PET-OMat-S (machine-learned potential) run on Co3GaAl3 (R-3m, #166), Al_Ga^0, 28-atom supercell, elemental reference states finished: E_f = -0.45 eV
DFT-PBEsol run on SrRh4Ga6 (P-6m2), neutral H interstitial, 33-atom cell, from the pure elements finished: E_f = -0.18 eV